DFT results

| compound | space group | system | theory | average DOS within approximately ±0.4 eV of the Fermi level [states/eV per atom] |
|---|---|---|---|---|
| Cu3SbTe3S | No. 8 | - | DFT-HSE06 | 0.167 |
| W2V2S5Te3 | No. 6 | neutral W-on-vanadium antisite (W_V) (5-fold site), 24-atom cell | DFT (LDA) | 0.457 |
| TaIrCoAl | No. 99 | - | TM | 0.621 |
| BaCaTa2O6 | P4/mmm | neutral F interstitial, 30-atom cell | vdW-DF3-opt1 | 0.227 |
| Sc8As4S3 | No. 12 | - | DFT (LDA) | 0.435 |
| La3Rh2CuIn3 | No. 157 | neutral Cu-on-In antisite (Cu_In), 27-atom cell | HSE12 | 0.480 |
| Ba3Zr2TaO9 | No. 164 | neutral Zr-on-Ba antisite (Zr_Ba) (site 2 of 2), 30-atom cell | DFT-PBEsol | 0.270 |
| Pd4CuAl3 | No. 123 | neutral Al monovacancy (V_Al) (14-fold site), 32-atom cell | DFT-PBEsol | 0.357 |